At the r2SCAN+rVV10 level, single Nb atom on free-standing graphene with a C monovacancy whose 3 edge atoms are substituted by N (at the saddle point for penetration through the sheet) (remark: the saddle is unconfirmed) shows a perpendicular distance from the mid-plane of the sheet of 1.00 angstrom, a Bader effective charge of Nb, positive for electron loss of 1.70 e, a Hirshfeld magnetic moment of Nb of 1.12 μ_B, a total spin magnetic moment of 0.05 μ_B, a shortest niobium–nitrogen distance of 1.88 angstrom and a shortest niobium–carbon distance of 2.33 angstrom.
According to r2SCAN+rVV10, one Ca atom on free-standing pristine monolayer 1H-WSe2 (at the transition state for passing through) has a perpendicular distance from the mid-plane of the sheet of 0.80 angstrom, a Bader effective charge of Ca, positive for electron loss of 1.22 e, a Hirshfeld magnetic moment of Ca of 0.00 μ_B, a total spin magnetic moment of 0 μ_B, a shortest calcium–selenium distance of 2.45 angstrom and a shortest calcium–tungsten distance of 2.57 angstrom.
According to r2SCAN+rVV10, one Mo atom on free-standing pristine monolayer 1H-WSe2, at 2% biaxial tension (at its deepest site) has a perpendicular distance from the mid-plane of the sheet of 0.00 angstrom, a Bader effective charge of Mo, positive for electron loss of 0.86 e, a Hirshfeld magnetic moment of Mo of 0.00 μ_B, a total spin magnetic moment of 0 μ_B, a shortest molybdenum–selenium distance of 2.52 angstrom and a shortest molybdenum–tungsten distance of 2.56 angstrom.
At the r2SCAN+rVV10 level, one Ne atom on free-standing graphene with a 21.8° tilt boundary of pentagons and heptagons (physisorbed) shows a perpendicular distance to the sheet mid-plane of 2.91 angstrom, an in-plane distance from the defect centre of 0.15 angstrom, a Bader net charge Q_Ne of -0.01 e, a closest Ne···C contact distance between guest and sheet of 3.24 angstrom, a max. atomic displacement (sheet) of 0.03 angstrom and a net magnetic moment of 0.00 μ_B.